First-principles data

| formula | symmetry | method | volume per atom [Å³/atom] |
|---|---|---|---|
| B4InSc3 | Pmmm | DFT (r2SCAN) | 12.9 |
| Na5NbS4Cl2 | Amm2 | r2SCAN+rVV10 | 24.9 |